First-principles data

Q: What does r2SCAN meta-GGA give for CuAu-I-type MnPd?
A: The bulk modulus is 143 GPa.